Simulation summary

Task: estimate the rev-vdW-DF2 result for an ordered monolayer of the thiol C11H25NS (R-SH → RS* + H*, R = 11-aminoundecyl, H* on a surface anion) on bare monoclinic ZrO2(-111) (2.25 molecules per nm², 1 per cell) (remark: this kind of calculation missed its lab check; such changes were mostly too negative).
Answer: surface-dipole contribution to the work function change on coating (vacuum-level step, no band bending) -1.39 eV

Q: What does optB88-vdW on rev-vdW-DF2 geometries give for an ordered monolayer of the alcohol C8H18O (R-OH → RO* + ½ H2, R = octyl) on bare Mo(110) (4.09 molecules per nm², 2 per cell) (remark: this kind of calculation missed its lab check; such changes were mostly too negative; noisy by about 0.05 eV)?
A: The work function shift ΔΦ on coating is -1.95 eV.

Task: estimate the rev-vdW-DF2 result for an ordered monolayer of the carboxylic acid C8H8O2 (R-COOH → RCOO* + ½ H2, R = benzyl) on uncoated TiN(100) substrate (coverage 3.2 molecules nm⁻², 2 per surface cell) (remark: this kind of calculation missed its lab check; such changes were mostly too negative).
Answer: work function shift ΔΦ on coating 0.26 eV

Q: What does r²SCAN+rVV10 on rev-vdW-DF2 geometries give for an ordered monolayer of the thiol C11H24S (R-SH → RS* + ½ H2, R = undecyl) on uncoated NiAl(110) substrate (coverage 4.33 molecules nm⁻², 1 per surface cell) (remark: this kind of calculation missed its lab check; such changes were mostly too negative)?
A: The work function shift ΔΦ on coating is -1.35 eV.

Task: estimate the r²SCAN+rVV10 on rev-vdW-DF2 geometries result for an ordered monolayer of the alkyne C14H26 (R-C≡CH → RCC* + ½ H2, R = dodecyl) on pristine (111) facet of Rh (coverage 4.6 molecules nm⁻², 2 per surface cell) (remark: this kind of calculation missed its lab check; such changes were mostly too negative).
Answer: work function shift ΔΦ on coating -1.41 eV

Q: What does r²SCAN+rVV10 on rev-vdW-DF2 geometries give for an ordered monolayer of the phosphonic acid C6H6F9O3P (R-PO(OH)2 → RPO3H* + ½ H2, R = 1H,1H,2H,2H-perfluorohexyl) on pristine (111) facet of Ir (coverage 3.14 molecules nm⁻², 2 per surface cell) (remark: this kind of calculation missed its lab check; such changes were mostly too negative)?
A: The work function shift ΔΦ on coating is -0.31 eV.

Task: estimate the optB88-vdW on rev-vdW-DF2 geometries result for an ordered monolayer of the carboxylic acid C7HF5O2 (R-COOH → RCOO* + H*, R = pentafluorophenyl, H* on a surface anion) on bare (101)-oriented anatase TiO2 substrate (coverage 2.07 molecules nm⁻², 2 per surface cell) (remark: this kind of calculation missed its lab check; such changes were mostly too negative).
Answer: surface-dipole contribution to the work function change on coating (vacuum-level step, no band bending) -0.57 eV

Q: What does r²SCAN+rVV10 on rev-vdW-DF2 geometries give for an ordered monolayer of the thiol C12H10S (R-SH → RS* + ½ H2, R = biphenyl-4-yl) on pristine (111) facet of Al (coverage 4.84 molecules nm⁻², 2 per surface cell) (remark: this kind of calculation missed its lab check; such changes were mostly too negative; a thicker slab binds a little more weakly)?
A: The work function shift ΔΦ on coating is -0.83 eV.